DFT results

At the r2SCAN meta-GGA level, orthorhombic Au₃GaLa₄ (#25) shows a 4s-projected electron count per Ga site in the occupied bands of 1.2, a centroid of the occupied Ga 4s PDOS (EF = 0) of -5.86 eV, a 4p-projected electron count per Ga site in the occupied bands of 2.2 and a centroid of the occupied Ga 4p PDOS (EF = 0) of -1.36 eV.
At the r2SCAN meta-GGA level, orthorhombic PtSiTa (#62) shows a 5d-projected electron count per Ta site in the occupied bands of 4.2, a centroid of the occupied Ta 5d PDOS (EF = 0) of -3.06 eV, a 5d-projected electron count per Pt site in the occupied bands of 8.9, a centroid of the occupied Pt 5d PDOS (EF = 0) of -5.12 eV, a 3p-projected electron count per Si site in the occupied bands of 3.0 and a centroid of the occupied Si 3p PDOS (EF = 0) of -5.13 eV.